Simulation summary

## Cu2AlGaSe4 (space group No. 82)
MACE-MPA-0 (machine-learned potential) results
volume per atom: 22 Å³/atom

## NaLiSi4N6 (space group Cm)
DFT-PBE results
me*: 0.45 m_e

## PtAl (space group No. 123), (110) surface plane, 13.7 Å film
DFT-PBEsol results
remark: doubtful: it includes the strain energy of another functional's geometry
surface energy: 1.1 J m-2

## GaAlPAs (space group No. 25), neutral P monovacancy (site 3 of 3), 24-atom cell, from the pure elements
DFT-PBEsol results
remark: doubtful: the cells may differ in a second way, such as a distortion that only some of them made, so their differences needn't come from the stated change
defect formation enthalpy ΔHf: 3.4 eV

## Bi2S2ICl (space group No. 31)
GLLB-SC results
hole effective mass mh* harmonically averaged over directions: 1.081 m_e

## BaSrHf2O6 (space group No. 121), (100) surface plane, 11.6 Å film
DFT-PBE results
VBM depth below vacuum: 5.8 eV

## rhombohedral antimony(III) iodide (space group No. 148)
DFT-PBEsol results
remark: doubtful: it includes the strain energy of another functional's geometry
formation energy per atom: -0.6 eV atom⁻¹
experiment: formation enthalpy = -100.5 kJ/mol (298 K)

## TiAl4 (space group No. 12), (001) surface plane, 10.2 Å film
DFT (LDA) results
theoretical band gap Eg: 0.0 eV

## Sn2Si3C2Ge3 (space group No. 160)
DFT-r2SCAN results
formation energy per atom: 0.5 eV atom⁻¹

## Hf3ZrSe6S2, 2D sheet
DFT-r2SCAN results
formation energy per atom: -1.6 eV atom⁻¹

## MnCo3B4 (space group No. 6)
SevenNet-0 (machine-learned potential) results
volume per atom: 8 Å³/atom

## Al2CTe (space group No. 160), (11-20) surface plane, 7.2 Å film
WC results
theoretical lowest direct bandgap: 0.848 eV